Calculated properties

Compound & Space group & System & Theory & Remark & Result \\
\hline
MgCaPt2Al2 & P-3m1 & - & r2SCAN+rVV10 & - & density of states within about 0.2 eV of the Fermi energy 0.373 states/eV per atom \\
AgCu$_{3}$ & Pmmm & - & HSE & - & density of states within about 0.2 eV of the Fermi energy 0.217 states/eV per atom \\
Mg$_{5}$SSe$_{2}$Te$_{2}$ & Cm & - & PBEsol+D3(BJ) & - & ΔE$_{f}$ -1.07 eV atom⁻¹ \\
Ni$_{4}$Pt & I4/m & -4.5% uniaxial strain along [110] & MEAM (force field) & - & lowest optical phonon frequency at Γ (imaginary shown as negative) 155.1 cm-1 \\
Ba$_{2}$HfO$_{6}$Zr & Fm-3m & -3% biaxial strain in the (001) plane, other dimensions held & r²SCAN & - & ⟨d$_{NN}$⟩ 2.204 angstrom; shortest bond length from Zr to its first coordination sphere 2.040 angstrom; maximum distance from Zr to its first-shell neighbors 2.106 angstrom \\
BiYZr & I4/mmm & - & WC & - & ΔE$_{f}$ -0.64 eV atom⁻¹ \\
B19 PtV & - & -0.8% uniaxial strain along [010] & HSE & without LO-TO splitting & highest Γ-point phonon frequency 257 cm-1 \\
CdPb$_{4}$Se$_{3}$Te$_{2}$ & Cm & - & HSE & - & direction-averaged hole mass m$_{h}$ (harmonic mean) 0.332 mₑ \\